PBEsol on HSE06 geometries gives nitrogen substituting for carbon next to a missing silicon atom in 4H-carborundum (4H polytype, charge -2, spin 1/2, on the hexagonal site of C and the quasi-cubic site of Si, about C1 symmetry, nucleus: C with 4 Si at 1.87 to 1.90 Å, 2.91 Å from the atom with the most spin) a carbon-13 contact hyperfine coupling of 12.8 MHz, a dipolar part of the ¹³C hyperfine interaction, (A∥ − A_iso)/2 of 4.05 MHz and a local spin population from Voronoi analysis of 0.038 electrons.